Formula, Symmetry, Theory, Lowest optical phonon at the zone centre (negative if imaginary) [cm⁻¹]
orthorhombic ZrIrCu, Cmcm, PBEsol, 92.74
Mn2Fe5Co, P-6m2, MACE-MPA-0 (machine-learned potential), 51.08
orthorhombic WIrCo₂, Cmcm, MACE-MPA-0 (machine-learned potential), 96.71
Nb3C2, R-3c, PBEsol, 159.2
tetragonal MgSc₂Hf, P4/mmm, PBEsol, 131.3
tetragonal NbW₄Mo₅, P4/mmm, PBEsol, 56.54
orthorhombic Ag₂SnSTe₂, Cmc2₁, PET-OMat-S (machine-learned potential), 23.40
Y2ScZr3N6, C2/m, PBEsol, 168.2